Computed values

tungsten molybdenum selenide W₃MoSe₈ [#25], biaxially strained by +2% in the (010) plane, cell otherwise fixed | PBE+D3(BJ) | average nearest-neighbor distance: 2.545 Å | d_min(Mo–first shell): 2.542 Å | longest Mo–neighbour distance in the first coordination sphere: 2.547 Å
cadmium chromium silicide CdCrSi [#5], using the PbCrSi cell parameters | DFT-PBEsol (remark: doubtful) | average nearest-neighbor distance: 2.520 Å | avg. 1NN shell distance (Cd site): 3.165 Å
Sr-Pd-Pb compound Sr₄PdPb [#31], uniaxial [010] strain of -3.6%, laterally clamped | DFT-PBE | average nearest-neighbor distance: 3.213 Å | d_min(Pb–first shell): 3.370 Å | longest Pb–neighbour distance in the first coordination sphere: 3.851 Å